DFT results

With r2SCAN, we obtain for an O atom (bonded to 1 In, 1 Ga and 2 Zn; to 1 In, 1 Ga and 1 Zn without the defect; 3.10 Å from the defect) at interstitial H (charge -1; as H on metal; nearest metals Zn at 1.7 Å, Zn at 1.8 Å, Ga at 3.3 Å, In at 3.5 Å and In at 3.6 Å) in a-InGaZnO₄ (low density, 5.24 g/cc) (remark: not checked against measurements; a learned potential made the glass; usually not the lowest form at this charge; includes a lasting rearrangement of the glass; without the cell's charged background, about 0.2 eV higher per unit of positive charge; with the core hole its sign may differ) an initial-state O 1s binding energy relative to the average for oxygen in the defect-free film of 0.41 eV and an initial-state contribution to the O 1s binding energy shift, referenced to the same atom with no defect present of 0.56 eV.